Computed values

A surface Hf atom (bonded to 6 O, and to O of the adsorbate; 1.6 Å below the adsorbate-free surface's top heavy atom; one of 2 alike) beside the adsorbed product of the step O-Si(OEt)3* + H2O → O-Si(OH)(OEt)2* + EtOH (earlier: Si(OEt)4 binds at O-H and loses OEt as EtOH) on monoclinic HfO2(-111) hydroxylated to 2.3 bridged and 2.3 terminal OH groups/nm² (adsorbed at a surface density of 0.76 × 10¹⁴ per cm²) was studied in HSE06 ΔSCF on r2SCAN+rVV10 geometries (remark: its lab check passed, but had no case like this; the product may have lower forms; less sure for a transition metal in a compound), where its E_B(Hf 4f7/2) − E_B(substrate Hf 4f7/2) equals 0.21 eV.